Calculated properties

## bare (010) surface of α-MoO$_3$, ligand transfer O* + TiF4 → O-TiF3* + F*, which hands F to a top Mo atom (originally bonded to 6 O), 1.29 nm² cell
r2SCAN+rVV10 results
remark: the slab may be too thin
new F–Mo bond length in the product: 1.89 angstrom
new Ti–O bond length in the product: 1.89 angstrom